Simulation summary

Crystal	Space group	Theory	Result
ScNi5Si2	Immm	r²SCAN	mean Bader basin volume (Sc) 10.9 Å³; mean Bader basin volume (Ni) 12.9 Å³; mean Bader basin volume (Si) 12.2 Å³
Ag2SnBi	P4/mmm	r²SCAN	mean Bader basin volume (Ag) 20.8 Å³; mean Bader basin volume (Sn) 23.4 Å³; mean Bader basin volume (Bi) 28.2 Å³
Cu2MnGaTe4	I-42m	r2SCAN+rVV10	mean Bader basin volume (Cu) 16.6 Å³; mean Bader basin volume (Mn) 16.6 Å³; mean Bader basin volume (Ga) 18.1 Å³; mean Bader basin volume (Te) 37.2 Å³
Hf2ZrPd2Cu2As4	Pm	r²SCAN	mean Bader basin volume (Hf) 14.2 Å³; mean Bader basin volume (Zr) 14.1 Å³; mean Bader basin volume (Pd) 18.5 Å³; mean Bader basin volume (Cu) 13.1 Å³; mean Bader basin volume (As) 21.7 Å³
Ni3CuSi6	R-3m	r²SCAN	mean Bader basin volume (Ni) 13.2 Å³; mean Bader basin volume (Cu) 13.2 Å³; mean Bader basin volume (Si) 13.0 Å³
VFeB4	P6/mmm	r²SCAN	mean Bader basin volume (V) 7.9 Å³; mean Bader basin volume (Fe) 8.4 Å³; mean Bader basin volume (B) 7.4 Å³
Y8CSe4S3	R-3m	r²SCAN	mean Bader basin volume (Y) 15.5 Å³; mean Bader basin volume (C) 22.2 Å³; mean Bader basin volume (Se) 31.4 Å³; mean Bader basin volume (S) 26.9 Å³
Mg2Ir3In	Cmmm	r²SCAN	mean Bader basin volume (Mg) 4.9 Å³; mean Bader basin volume (Ir) 23.1 Å³; mean Bader basin volume (In) 13.5 Å³
Ba2Pd	Pnnm	r²SCAN	mean Bader basin volume (Ba) 43.2 Å³; mean Bader basin volume (Pd) 48.5 Å³
BaAg2SiTe2Se2	C2	r2SCAN+rVV10	mean Bader basin volume (Ag) 22.7 Å³; mean Bader basin volume (Ba) 27.7 Å³; mean Bader basin volume (Si) 11.5 Å³; mean Bader basin volume (Te) 38.2 Å³; mean Bader basin volume (Se) 33.1 Å³
Ba4CuAu3	Pmm2	r²SCAN	mean Bader basin volume (Ba) 31.3 Å³; mean Bader basin volume (Cu) 30.6 Å³; mean Bader basin volume (Au) 37.4 Å³
rock-salt TlCl	Fm-3m	r2SCAN+rVV10	mean Bader basin volume (Tl) 32.1 Å³; mean Bader basin volume (Cl) 32.3 Å³